1. ScRu, (110)-oriented slab, thickness of about 9 Å, with substitution of the outermost Sc by Hf: DFT-PBE (remark: doubtful: the average over energy may be far from the value at the Fermi level itself, and can even change the other way) density of states N(E) averaged over approximately E_F ± 0.2 eV 0.939 states/eV per atom
2. fluorite-type CoSi₂ (space group Fm3̄m), (111) face, film thickness 12.4 Å: DFT (LDA) density of states N(E) averaged over approximately E_F ± 0.2 eV 0.535 states/eV per atom
3. Zr2Au (space group I4/mmm), (101) surface, 6.3 Å film: DFT-PBEsol density of states N(E) averaged over approximately E_F ± 0.2 eV 1.154 states/eV per atom
4. pyrite-type CoTe₂, (110) face, film thickness 6.7 Å: DFT-r2SCAN density of states N(E) averaged over approximately E_F ± 0.2 eV 0.731 states/eV per atom